Q: What does r2SCAN shifted to the HSE06 gap give for CsTl2AsO4 in Imm2, #44?
A: The photon energy hν at the 1 per micron onset of direct absorption is 3.75 eV, the calculated optical absorption onset relative to Eg is 0.04 eV, the photon energy hν at the 10 per micron onset of direct absorption is 4.42 eV, the linear absorption coefficient (direct transitions, 589 nm) is 0.00 per μm and the theoretical maximum power conversion efficiency of a 0.5 μm thick solar cell from direct absorption is 0.4 %.

Task: estimate the r2SCAN+rVV10 shifted to the HSE06 gap result for C24H24MnN6O10 in P-1.
Answer: photon energy hν at the 1 per micron onset of direct absorption 5.03 eV, calculated optical absorption onset relative to Eg 1.71 eV, photon energy hν at the 10 per micron onset of direct absorption 5.08 eV, linear absorption coefficient (direct transitions, 589 nm) 0.00 per μm and theoretical maximum power conversion efficiency of a 0.5 μm thick solar cell from direct absorption 0.3 %

Task: estimate the r2SCAN+U shifted to the HSE06 gap result for FeP2TeO8 in P-1.
Answer: photon energy hν at the 1 per micron onset of direct absorption 3.37 eV, calculated optical absorption onset relative to Eg 0.26 eV, photon energy hν at the 10 per micron onset of direct absorption 4.96 eV, linear absorption coefficient (direct transitions, 589 nm) 0.00 per μm and theoretical maximum power conversion efficiency of a 0.5 μm thick solar cell from direct absorption 1.3 %

Q: What does r2SCAN+rVV10 shifted to the HSE06 gap give for K2LiBaBr5 in Cmc21, #36?
A: The photon energy hν at the 1 per micron onset of direct absorption is 5.55 eV, the calculated optical absorption onset relative to Eg is 0.08 eV, the photon energy hν at the 10 per micron onset of direct absorption is 6.26 eV, the linear absorption coefficient (direct transitions, 589 nm) is 0.00 per μm and the theoretical maximum power conversion efficiency of a 0.5 μm thick solar cell from direct absorption is 0.0 %.